Calculations on the (100) surface of Ti2Ni2GeSi (Pmn21) (7.3 Å film) with DFT-LDA yield a computed energy band gap of 0.00 eV.